* α-quartz SiO₂(101̄0) with 7.6 vicinal silanols per 100 Å², etch step (*O)3Si(OH) + HF(g) → (*O)2SiF(OH) + *OH (HF breaking the Si-O back bond), lateral cell size: 1.31 nm²: rev-vdW-DF2//r²SCAN+rVV10 (remark: r2SCAN+rVV10 missed its lab check on barriers) activation energy E_a with respect to the adsorbed reactant state 1.92 eV, barrier height relative to the separated reactants 1.29 eV